DFT results

PET-OMat-S (machine-learned potential) gives VFe2S4 (Pm) a Debye temperature from elastic constants of 338.2 K.
rVV10 predicts that MgCdS2 (P-4m2) has a Debye temperature from elastic constants of 261.6 K.